Simulation summary

Within PBE+D3(BJ), the cubic CdLi (311) surface [Fd-3m, no. 227] (slab thickness = 7.8 Å) is found to have a work function Φ of 3.51 eV.

Within LDA, the hexagonal CoRe₃ (10-10) surface [P6₃/mmc, no. 194] (slab thickness = 13.8 Å) is found to have a work function Φ of 5.04 eV.

Within PBEsol, the (100) surface of Th2CoN3 [Immm] (3.5 Å film) is found to have a work function Φ of 2.69 eV.

Within PBE, a 2D sheet of RhAsI (remark: doubtful) is found to have a work function Φ of 4.58 eV.

the 4H-Ag (0001) surface (slab thickness = 16.3 Å) was studied in PBEsol, where its work function Φ equals 4.66 eV. When Ag (phase not stated) is measured, the work function is 4.26 eV (relatively uncertain value, photoemission).

Within LDA, the (10-10) surface of WN [P63mc] (7.5 Å film) is found to have a work function Φ of 4.64 eV. In experiments on WN (phase not stated), the work function is 5 eV.

the monoclinic NiKS₂ (001) surface [C2/c, no. 15] (slab thickness = 7.6 Å) was studied in AM05, where its work function Φ equals 4.53 eV.

Within r2SCAN, the hexagonal Ag₃Pd (11-20) surface [P-6m2, no. 187] (slab thickness = 5.6 Å) is found to have a work function Φ of 4.17 eV.

the tetragonal Ru₂VTa (110) surface [P4/mmm, no. 123] (slab thickness = 4.1 Å) was studied in r2SCAN, where its work function Φ equals 4.52 eV.

A (100)-oriented film of CuNi (t_film ≈ 8 Å, surface ∥ parent {111}_cubic, outermost Cu → Ag) was studied in PBEsol, where its work function Φ equals 4.83 eV.

Within PBEsol, the (110) surface of half-Heusler MgCuBi [F-43m] (6.7 Å film) is found to have a work function Φ of 4.20 eV.

the tetragonal RhO₂ (001) surface [P4₂/mnm, no. 136] (slab thickness = 7.8 Å) was studied in PBE, where its work function Φ equals 5.47 eV.